compound & symmetry & case & functional & remark & result \\
\hline
W$_2$IrRh$_3$Al$_2$ & Amm2 & - & PET-OMAD-S (machine-learned potential) & - & volume 14 A^3/atom \\
YInHf$_2$O$_7$ & Imma & - & SevenNet-l3i5 (machine-learned potential) & - & volume 13 A^3/atom \\
ReZr$_2$S$_2$Se$_4$ & P3m1 & - & SevenNet-l3i5 (machine-learned potential) & doubtful: it includes the strain energy of another functional's geometry & enthalpy of formation -0.8 eV atom⁻¹ \\
Ba$_3$As$_2$S$_8$ & P$\bar{3}$m1 & +1.5% biaxial (0001) strain at constant perpendicular cell length & DD-r2SCANH & - & threshold energy for strong absorption (10 per micrometer) 4.362 eV; R(589 nm) 14.68 %; index of refraction at 589 nm 2.242; Im(ñ) at 589 nm 0.000; index of refraction at 193 nm 2.908; Im(ñ) at 193 nm 1.025 \\
Y$_4$PdAu$_2$Zn & R$\bar{3}$m & +2% [11$\bar{2}$0] uniaxial strain, lateral dimensions fixed & HSE06 & - & computed band-gap energy 0.0 eV \\
CS2 & P-3m1 & - & rev-vdW-DF2 & - & density of states within about 0.2 eV of the Fermi energy 0.393 states/eV per atom; mean Fermi velocity ⟨v$_F$⟩ 6.981 10⁵ m/s; E − E(Pa$\bar{3}$) 1052 meV per atom \\
Fe$_2$ZnAl & I4/mmm & FM ordering & WC & doubtful: it includes the strain energy of another functional's geometry & enthalpy of formation -0.1 eV atom⁻¹ \\
Ba2BiSbO6 & R-3 & -1% biaxial strain in the (0001) plane & GW (G0W0@HSE06) & - & threshold energy for strong absorption (10 per micrometer) 4.568 eV; R(589 nm) 13.01 %; index of refraction at 589 nm 2.128; Im(ñ) at 589 nm 0.000; index of refraction at 193 nm 2.588; Im(ñ) at 193 nm 1.006 \\
Li$_9$NTe$_3$ & Pm$\bar{3}$m & - & PBEsol & - & incompressibility 37 GPa \\
CaPtN & P4$_2$/mmc & - & LAK & - & volume 17 A^3/atom \\
WRu$_4$NiAl$_2$ & R$\bar{3}$m & - & PBEsol+DMFT & - & largest local d moment surviving at long times in the paramagnet 0.235 μ_B; largest instantaneous d-electron local moment 1.468 μ_B; quasiparticle mass enhancement 1.351 \\
Mo$_5$Ga$_2$C$_3$ & R$\bar{3}$m & - & r²SCAN & - & ρ 8.543 g/cm^3; average nearest-neighbor distance ⟨d$_{NN}$⟩ 2.242 Å; unit-cell parameter a 3.065 Å; cell length c 46.96 Å; mean radius of the first coordination shell around the molybdenum site 2.136 Å \\
Ca3ZrTi2O9 & P-3m1 & - & r²SCAN & doubtful: it includes the strain energy of another functional's geometry & enthalpy of formation -3.4 eV atom⁻¹ \\
Sr6AsP2At3 & C2/m & - & r2SCANh & - & computed min. direct gap 2.533 eV \\
Cu$_2$Au$_3$Sb & Cmmm & - & HSE06 & - & computed band-gap energy 0.0 eV \\
Sr$_2$CaRuO$_6$ & I4/m & - & r²SCAN & - & volume 14 A^3/atom \\
C$_{10}$H$_{12}$N$_2$O$_4$ & P$\bar{1}$ & - & rVV10 & - & directional harmonic mean hole mass ⟨1/m$_h$*⟩⁻¹ 1.868 m0 \\
rhombohedral KNbO3 & R3m & -1.5% biaxial strain in the (11-20) plane & LDA & doubtful & directional harmonic mean hole mass ⟨1/m$_h$*⟩⁻¹ 1.449 m0 \\
TiSTe & P3m1 & +1.2% biaxial strain in the (0001) plane & rev-vdW-DF2 & - & volume 24 A^3/atom \\
RbCrS$_2$O$_8$ & P$\bar{3}$ & +2.4% shear deformation between [0001] and [1$\bar{1}$00] & r²SCAN & - & largest local spin magnetic moment μ$_{spin}$ 2.842 μ_B; E(ε) − E(0) 0.647 meV per atom; shearing stress 0.617 GPa \\
GaAl$_3$N$_2$P$_2$ & P3m1 & +1.5% biaxial (11$\bar{2}$0) strain at constant perpendicular cell length & HSE12 & - & computed band-gap energy 0.2 eV \\
K2TiFCl4 & P4/mmm & - & PBEsol & - & volume 25 A^3/atom \\
Sn3Se4Te2 & P-6m2 & - & LDA & doubtful & density of states within about 0.2 eV of the Fermi energy 0.426 states/eV per atom \\
MgCuAs & I4$_1$md & - & HSE06 & - & computed band-gap energy 0.0 eV \\
ZrPd$_3$Te$_2$Se$_6$ & P1 & - & PET-OMAD-S (machine-learned potential) & - & incompressibility 49 GPa \\
LaPd$_2$Sb & Fm$\bar{3}$m & - & mBEEF & - & volume 21 A^3/atom \\
Hf3Co6B3Si2Ge & Fmm2 & -2.25% biaxial strain in the (001) plane & HSE06 & - & volume 11 A^3/atom \\
Al$_3$B$_5$Sb$_5$As$_3$ & P3m1 & - & r²SCAN & doubtful: the result may have an error that comes from the set-up or the analysis & mean radius of the first coordination shell around the antimony site 2.378 Å \\
TaWZrS$_6$ & Cm & - & rev-vdW-DF2 & - & computed band-gap energy 0.0 eV \\
CaSc2O4 & Fd-3m & - & CAM-B3LYP & - & computed band-gap energy 8.8 eV \\
Ca$_2$PbBiO$_6$ & R3 & -0.5% (10$\bar{1}$0) biaxial strain & r²SCAN & - & volume 15 A^3/atom \\
A15 Nb3Si & Pm-3n & -2.25% biaxial strain in the (001) plane & r2SCAN+rVV10 & doubtful & E(ε) − E(0) 16.56 meV per atom \\